Computed values

GaN (wurtzite), La content 33.3% of cation sites, (0001) film at +3% biaxial strain, one quasi-random Ga32La16N48 cell
functional: r2SCAN+rVV10
mean Bader charge on Ga atoms: 1.57 e
mean Bader charge on La atoms: 1.84 e
mean Bader charge on N atoms: -1.66 e

wurtzite-type GaN, (0001) film at -3% biaxial strain
functional: r2SCAN+rVV10
mean Bader charge on Ga atoms: 1.68 e
mean Bader charge on N atoms: -1.68 e

GaN (wurtzite), Y content 50% of cation sites, stress-free, one quasi-random Ga24Y24N48 cell
functional: r2SCAN+rVV10
mean Bader charge on Ga atoms: 1.59 e
mean Bader charge on Y atoms: 1.98 e
mean Bader charge on N atoms: -1.78 e

wurtzite GaN co-doped with Ca (25% of cation sites) and Zr (25% of cation sites), stress-free, one quasi-random Ga24Ca12Zr12N48 cell
functional: r2SCAN+rVV10
mean Bader charge on Ga atoms: 1.62 e
mean Bader charge on Ca atoms: 1.45 e
mean Bader charge on Zr atoms: 2.25 e
mean Bader charge on N atoms: -1.73 e

Ga-doped antipolar orthorhombic Pbca Hf₀.₅Zr₀.₅O₂ with 6.25% Ga on the cation sites and 1.56% charge-compensating O vacancies on the O sites, clamped to the polar phase's (001) plane at +1% biaxial strain, in its own lowest orientation, one quasi-random Hf15Zr15Ga2O63 cell
functional: r2SCAN+rVV10
mean Bader charge on Ga atoms: 2.00 e
mean Bader charge on Hf atoms: 2.73 e
mean Bader charge on Zr atoms: 2.68 e
mean Bader charge on O atoms: -1.35 e

zincblende Ga₀.₇₅Sc₀.₂₅N with 8.33% Lu cation substitution, stress-free, one quasi-random Ga32Sc12Lu4N48 cell
functional: r2SCAN+rVV10
mean Bader charge on Ga atoms: 1.62 e
mean Bader charge on Sc atoms: 1.88 e
mean Bader charge on Lu atoms: 1.92 e
mean Bader charge on N atoms: -1.71 e

wurtzite GaN co-doped with Zn (8.33% of cation sites) and Hf (8.33% of cation sites), (0001) film at 0% biaxial strain, one quasi-random Ga40Zn4Hf4N48 cell
functional: r2SCAN+rVV10
mean Bader charge on Ga atoms: 1.66 e
mean Bader charge on Zn atoms: 1.12 e
mean Bader charge on Hf atoms: 2.33 e
mean Bader charge on N atoms: -1.67 e

B3-type GaN with cation-site occupancies of 12.5% Ca and 12.5% Hf, stress-free, one quasi-random Ga36Ca6Hf6N48 cell
functional: r2SCAN+rVV10
mean Bader charge on Ga atoms: 1.62 e
mean Bader charge on Hf atoms: 2.29 e
mean Bader charge on Ca atoms: 1.44 e
mean Bader charge on N atoms: -1.68 e

polar orthorhombic (Pca21) ZrO2 with Ga on 6.25% of the cation sites and compensating vacancies on 1.56% of the O sites, (111) film at +3% biaxial strain, one quasi-random Zr30Ga2O63 cell
functional: r2SCAN+rVV10
remark: the polar phase is strongly distorted
mean Bader charge on Ga atoms: 2.00 e
mean Bader charge on Zr atoms: 2.69 e
mean Bader charge on O atoms: -1.34 e

zinc blende GaN with Lu on 33.3% of the cation sites, stress-free, one quasi-random Ga32Lu16N48 cell
functional: r2SCAN+rVV10
mean Bader charge on Ga atoms: 1.61 e
mean Bader charge on Lu atoms: 1.92 e
mean Bader charge on N atoms: -1.71 e

wurtzite GaN with Zn on 16.7% of the cation sites and Ti on 16.7% of the cation sites, (0001) film at 0% biaxial strain, one quasi-random Ga32Zn8Ti8N48 cell
functional: r2SCAN+rVV10
mean Bader charge on Ga atoms: 1.66 e
mean Bader charge on Zn atoms: 1.12 e
mean Bader charge on Ti atoms: 2.04 e
mean Bader charge on N atoms: -1.64 e

zincblende Ga₀.₇₅Sc₀.₂₅N with 4.17% In cation substitution, stress-free, one quasi-random Ga34Sc12In2N48 cell
functional: r2SCAN+rVV10
mean Bader charge on Ga atoms: 1.63 e
mean Bader charge on Sc atoms: 1.88 e
mean Bader charge on In atoms: 1.51 e
mean Bader charge on N atoms: -1.69 e

GaN (wurtzite), Y content 33.3% of cation sites, (0001) film at -2% biaxial strain, one quasi-random Ga32Y16N48 cell
functional: r2SCAN+rVV10
mean Bader charge on Ga atoms: 1.62 e
mean Bader charge on Y atoms: 1.97 e
mean Bader charge on N atoms: -1.73 e

zinc blende GaN with Sc on 29.2% of the cation sites, stress-free, one quasi-random Ga34Sc14N48 cell
functional: r2SCAN+rVV10
mean Bader charge on Ga atoms: 1.62 e
mean Bader charge on Sc atoms: 1.88 e
mean Bader charge on N atoms: -1.70 e

GaN (wurtzite), Gd content 16.7% of cation sites, (0001) film at +1% biaxial strain, one quasi-random Ga40Gd8N48 cell
functional: r2SCAN+rVV10
mean Bader charge on Ga atoms: 1.63 e
mean Bader charge on Gd atoms: 1.91 e
mean Bader charge on N atoms: -1.68 e